{"formula": "initially clean TiN(100) with 22.4 O atoms added per nm²", "case": "recoil ejection of Ti from the surface, Ti atom 2.15 Å below the topmost atom, with 5 Ti-O bonds to the surface, 14.77 eV recoil along the outward surface normal, 0.71 nm² cell, 0 K, single trajectory", "xc": "r2SCAN molecular dynamics", "magnetic moment within the Ti's atomic spheres (at 68 fs) [μB]": 2.22, "magnetic moment within the Ti's atomic spheres (at 87.58 fs) [μB]": 2.28, "magnetic moment within the Ti's atomic spheres (at 108.37 fs) [μB]": 2.37, "magnetic moment within the Ti's atomic spheres (at 130.83 fs) [μB]": 2.43}